Crystal	Space group	Case	Method	Remark	Result
bare Al(111)	-	ordered monolayer of the phosphonic acid C8H19O3P (R-PO(OH)2 → RPO3* + H2, R = octyl)	rev-vdW-DF2	not checked against measurements; a thicker slab binds a little more weakly; a small difference, which magnifies errors; at one density or more, the molecules pull a cation off the surface, and may etch it	reaction energy per added molecule (on going from 4.15 to 4.84 per nm², negative if favourable) -8.5 eV
MoCl$_{5}$ on the Si-terminated (112) surface of tetragonal MoSi$_{2}$ bearing 6.5 CH$_{3}$ species per nm²	-	A = 1.24 nm²	rev-vdW-DF2	the layer has a lower arrangement that the search missed; may include a further rebuilding of the surface; a rough estimate, and no saddle; the path's top lies elsewhere	energy to press the molecule through the layer, relative to the gas 0.27 eV
H interstitial in the interfacial region of Al$_{2}$O$_{3}$ on In-terminated (001) InP	-	0.7 Å into the amorphous Al2O3 from interface 2, the lower cation-terminated (001) face of InP against Al2O3, bonded to 1 O at charge +1, bonded to 1 In at charge -1	TASK	one site in one model; includes a wider rearrangement of the stack; its depth differs with its charge; the same calculation in HSE06 missed its lab check	transition level above valence band of InP (+1/-1) 1.28 eV
cubic Y2O3	Ia-3	Cu on Y's site, charge -1, spin 1/2, on the Y site with 6 O at a mean 2.28 Å, about C1 symmetry, nucleus: Y with 6 O at 2.24 to 2.32 Å, 3.29 Å from the atom with the most spin	DD-PBE0 on HSE06 geometries	-	net spin on the atom (in its Voronoi cell) -0.001 electrons
a-InGaO (In:Ga = 1:5)	-	O atom (neighbours Ga at 1.96 Å (which has 4 O), Ga at 1.97 Å (4 O), In at 2.18 Å (5 O), In at 2.38 Å (6 O); 2.25 Å from the defect) at an O vacancy (charge +2; the missing O was bonded to 1 In and 2 Ga; nearest metals Ga at 2.1 Å, In at 2.3 Å, Ga at 3.1 Å, Ga at 3.5 Å and In at 3.6 Å), spectral broadening 1 eV, measured ZnO peak used as the energy calibration standard	LAK with a full core hole on r²SCAN geometries	not checked against measurements; a learned potential made the glass	peak cross-section of the O K-edge absorption (1st of 4 peaks) 1.92 Mb; peak cross-section of the O K-edge absorption (2nd of 4 peaks) 0.66 Mb; peak cross-section of the O K-edge absorption (3rd of 4 peaks) 0.52 Mb; peak cross-section of the O K-edge absorption (4th of 4 peaks) 0.43 Mb
MoSi$_{2}$N$_{4}$ homobilayer, layers parallel, sliding from AbBcBbA BcCaCcB into AbBcBbA CaAbAaC stacking	-	4 GPa out-of-plane compression, bottom-to-top site notation, anions capitalized	rev-vdW-DF2	the same calculation in r2SCAN+rVV10 missed its lab check	width of a shear domain wall (Frenkel-Kontorova model) 4.94 nm
hexagonal GaN	-	Sc substitutional on Ga neighboring a Ca substitutional on Ga (Sc$_\text{Ga}$–Ca$_\text{Ga}$), defect charge 0, electron spin 1/2, point symmetry ~C1	DD-PBE0 on HSE06 geometries	-	net spin on all the Ca atoms 0.04 electrons; net spin on all the Ga atoms -0.02 electrons; net spin on all the N atoms 0.98 electrons; net spin on all the Sc atoms 0.00 electrons
reaction Al(Me-amd)I2* → AlI2* + Me-amd* on Al/Cu-terminated η2-CuAl(001) (axes b < c < a)	-	Me-amd: N,N'-dimethylacetamidinate	RPBE//rev-vdW-DF2	this method puts whole depositions too far uphill	reaction energy (each species adsorbed separately) -0.24 eV
monoclinic HfO2	P21/c	Ca on Hf's site next to Si on Hf's site, charge -1, spin 1/2, about C1 symmetry, nucleus: O with 1 O at 2.10 Å and 3 Hf at 2.10 to 2.15 Å, 2.1 Å from the atom with the most spin	HSE06 hybrid DFT	this charge is never the stable one	isotropic ¹⁷O hyperfine coupling a -78.8 MHz; axial ¹⁷O hyperfine coupling b (A∥ = a + 2b) -78.1 MHz; quadrupole coupling eQVzz/h of ¹⁷O -6.47 MHz; field-gradient asymmetry η 0.22; net spin on the atom (in its Voronoi cell) 0.472 electrons; net s spin on the atom (in its PAW sphere) 0.013 electrons
HCOO on (211)-oriented iridium with a preadsorbed MeCp density of 1.6 × 10¹⁴ cm⁻²	-	A = 1.82 nm²	RPBE//rev-vdW-DF2	the same calculation in rev-vdW-DF2 missed its lab check on clean surfaces	formation energy (against H2O(g), CH4(g) and H2(g)) 1.26 eV
a-GaZnO (Ga:Zn = 1:1)	-	O atom (bonded to 3 Ga and 1 Zn at 1.91 to 2.04 Å), no defects, quench #3	LAK on r²SCAN geometries	such values missed their lab check; a learned potential made the glass	quadrupole coupling C_Q of ¹⁷O 1.04 MHz
gaseous Cu(acac)2	-	name: bis(acetylacetonato)copper	G0W0@ωB97X-D3(BJ)//ωB97X-D3(BJ)	not checked against measurements	binding energy of occupied level 13 (counted from the highest, with levels of like energy grouped) 11.4 eV; binding energy of occupied level 14 (counted from the highest, with levels of like energy grouped) 11.5 eV; binding energy of occupied level 15 (counted from the highest, with levels of like energy grouped) 12.0 eV; binding energy of occupied level 16 (counted from the highest, with levels of like energy grouped) 12.1 eV; binding energy of occupied level 17 (counted from the highest, with levels of like energy grouped) 12.1 eV; binding energy of occupied level 18 (counted from the highest, with levels of like energy grouped) 12.3 eV
amorphous In-Zn oxide (In:Zn = 5:1)	-	O atom (bonded to 4 In at 2.08 to 2.25 Å), defect-free, quenched sample 4	LAK on r²SCAN geometries	such values missed their lab check; a learned potential made the glass	quadrupole coupling C_Q of ¹⁷O 2.16 MHz
gaseous W(SiH3)(OH)F4	-	-	ωB97X-D3(BJ)	-	dipole moment 0.93 D
diamond-cubic Ge	Fd-3m, cubic	O interstitial neighboring a substitutional C atom (O$_\text{i}$–C$_\text{Ge}$), at the measured lattice, charge 0, Cs symmetry, local vibrational mode: the 5th highest of 5	r2SCAN meta-GGA	-	isotope shift of the harmonic wavenumber (¹⁸O in place of ¹⁶O at the defect's O) -11.5 cm-1
zinc-blende GaP	-	H interstitial neighboring a Cd substitutional on Ga (H$_\text{i}$–Cd$_\text{Ga}$), charge -1, spin 1/2, about C3v symmetry, nucleus: Ga with 4 P at 2.35 to 2.37 Å and 1 H at 2.57 Å, 2.57 Å from the atom with the most spin, mean of 3 alike	HSE06 hybrid DFT	this charge is never the stable one; the isotropic part lacks core polarization	isotropic ⁶⁹Ga hyperfine coupling a 482 MHz; axial ⁶⁹Ga hyperfine coupling b (A∥ = a + 2b) 10.1 MHz
HfSiO$_{4}$	I4$_{1}$/amd, tetragonal	antisite Si on the Hf sublattice neighboring antisite Si on the Hf sublattice (Si$_\text{Hf}$–Si$_\text{Hf}$), ground-state configuration in each charge state	HSEsol	not checked against measurements	transition level above valence band (0/-2) 4.30 eV; pressure coefficient of the transition level's height above the valence band (0/-2) 70 meV/GPa; pressure coefficient of the transition level's depth below the conduction band (0/-2) -48 meV/GPa
diamond(100)-(2×1) whose dimer atoms each carry one H, with 2.0 HCl adsorbed per nm²	-	cell area 1.01 nm²	r²SCAN+rVV10	a rebuilt layer, which a real surface needn't reach	number of broken back bonds in the cell 1
thermal atomic layer deposition of molybdenum on Mo(111) with MoCp(CO)2(NO) as the precursor and N$_{2}$H$_{4}$ as the co-reactant	-	doses: 10 Pa for 2 s then 100 Pa for 10 s, with 5 s purges	a mean-field microkinetic model on r²SCAN+rVV10//rev-vdW-DF2 (worse than guessing on published processes)	this model missed its lab check; the precursor already loosens a ligand as it lands; the model has no sink for the precursor's carbon, so any that stays limits growth; saturation is unsure, as dense layers rebuild the surface; no growth of Mo, with solid MoO2 favoured; that may be false, as this functional puts deposition too far uphill	net Mo growth per cycle (300 °C) 0.00 atoms/nm²; net Mo growth per cycle (400 °C) 0.00 atoms/nm²
the gas-phase protolysis Ta(CH3)Cl2F2 + HF → TaCl2F3 + CH4	-	-	ωB97M-V//ωB97X-D3(BJ)	-	Eckart tunneling factor at the highest transition state (100 °C) 1.3; Eckart tunneling factor at the highest transition state (200 °C) 1.2; Eckart tunneling factor at the highest transition state (300 °C) 1.1; Eckart tunneling factor at the highest transition state (400 °C) 1.1
bare CoSi2(111), ending in a Si-Co-Si trilayer	-	ordered monolayer of the thiol C10H5F17S (R-SH → RS* + ½ H2, R = 1H,1H,2H,2H-perfluorodecyl)	optB88-vdW on rev-vdW-DF2 geometries	not checked against measurements; a small difference, which magnifies errors	reaction energy per added molecule (on going from 2.34 to 2.73 per nm², negative if favourable) -2.6 eV; reaction energy per added molecule (on going from 2.73 to 3.28 per nm², negative if favourable) -2.1 eV
CoAl	Pm-3m	cleavage on the (211) plane, cut between atomic planes 1.15 Å apart, with Co and Al outermost on both sides	r²SCAN+rVV10 on r²SCAN geometries	not checked against measurements; alternating moments, which are left out, would lower it	rigid work of separation (both faces together, unrelaxed) 6.57 J/m²; peak traction (in rigid separation, estimated at r2SCAN's peak opening) 40.6 GPa
N incorporated interstitially just under the mixed Al–Ir termination of IrAl(110)	-	least strongly bound atom of the N adlayer (5.9 nm⁻², 3 per cell), lowest-energy site at a depth of 2.15 to 4.3 Å, other adatoms remaining on the surface	rev-vdW-DF2	the layer reconstructs the surface, and other reconstructions may be lower; a whole plane shifted sideways, so it may depend on the slab's size	vibrational frequency of N in the fixed host (lowest of three modes) 331 cm⁻¹; vibrational frequency of N in the fixed host (middle of three modes) 384 cm⁻¹; vibrational frequency of N in the fixed host (highest of three modes) 797 cm⁻¹
Cl-substituted α-Ga$_{2}$O$_{3}$ (R-3c) ([Cl] = 1.3×10²¹ cm⁻³, 2.08% of O sites)	-	periodic neutral impurities, r2SCAN lattice of the undoped host, spin-orbit coupling neglected	TASK on r²SCAN geometries	not checked against measurements	Fermi level above the conduction band edge (undoped host with as many electrons in rigid bands) 1.208 eV; density of states at the Fermi level (undoped host with as many electrons in rigid bands) 2e+21 per eV per cm³